Within r²SCAN, interstitial He in Cu (Fm-3m) (most stable site, He next to 4 Cu) is found to have a net Bader charge of helium of -0.11 e and a Bader atomic volume of helium of 3.9 Å3.
Within rev-vdW-DF2//r²SCAN+rVV10, the reaction Ga(Me2amd)2* + H(Me2amd)(g) → Ga(Me2amd)3* + H* (on O) (Me2amd = N,N'-dimethylacetamidinate) at a top Ga atom (originally bonded to 3 O) on clean β-Ga2O3(010) surface (1.37 nm² surface cell) (remark: not checked against measurements; a state may be metastable; crowded by its periodic images; the surface is metastable, as it has a lower form) is found to have a ΔE_uptake of the ligand of -1.27 eV.
the (201)/[010] symmetric tilt GB of rutile SnO2 was studied in r²SCAN (remark: not checked against measurements; may depend on the cell's size), where its work of separation W_sep to relaxed, clean crystal surfaces equals 1.60 J m⁻².
Within transition-state theory on optB88-vdW//r²SCAN+rVV10, the reaction Ru(dmbd)(CO)3 → Ru(dmbd)(CO)2* + CO* (Ru(dmbd)(CO)3 = tricarbonyl(2,3-dimethylbutadiene)ruthenium) at a full inhibitor layer of trimethoxy(propyl)silane (bound by Si(nPr)(OMe)3 → SiC6H15O3* + ½ H2; 1.9 per nm²), less one molecule per cell, on bare Ru(0001) (1.57 nm² cell, gas at 10 Pa) (remark: not checked against measurements; from a constrained structure, not a true saddle; with estimated vibrations) is found to have a base-10 logarithm of the reverse rate coefficient in s⁻¹ at 250 °C of 11.2 and a log10 of the reaction probability at 250 °C of 0.0.